We ran DFT (PBEsol) on LaLuTaNbO₈ (P2) (biaxial ε_∥ = +1%, (010) plane) and found that its hole mass (harmonic mean over directions) is 1.884 m_e, its energy relative to the unstrained cell is 2.253 meV/atom and its mean in-plane stress, positive in tension is 3.042 GPa.

We ran r²SCAN+rVV10 on ordered Sc₀.₆₂₅Al₀.₃₇₅N (P6̄m2) and found that its hole mass (harmonic mean over directions) is 0.404 m_e.

When ordered Sn₀.₂Si₀.₈C (I4̄) is calculated with GFN1-xTB (tight binding), the hole mass (harmonic mean over directions) is 0.778 m_e, the shear modulus (Hill average) is 120.3 GPa, the Young's modulus (Hill average) is 298.9 GPa, the elastic constant C11 is 326.7 GPa and the elastic constant C12 is 113.1 GPa.

When ordered Zr₀.₂₅Ti₀.₇₅O₂ (P4̄m2) (biaxial ε_∥ = -2.4%, (110) plane) is calculated with r2SCAN meta-GGA (remark: doubtful), the hole mass (harmonic mean over directions) is 1.946 m_e.

We ran GFN1-xTB (tight binding) on ordered Hf₀.₂₅Ti₀.₇₅O₂ (C222) (remark: doubtful) and found that its hole mass (harmonic mean over directions) is 3.682 m_e.

When Zn₂Cd₂SeTe₃ (C2) is calculated with DFT (PBE), the hole mass (harmonic mean over directions) is 0.179 m_e.

When AgZn₃SbO₆ (R3̄c) is calculated with DFT (PBE), the hole mass (harmonic mean over directions) is 2.067 m_e.

We ran revPBE on PbSnZr2O6 (P4/mmm) (remark: doubtful) and found that its hole mass (harmonic mean over directions) is 0.478 m_e.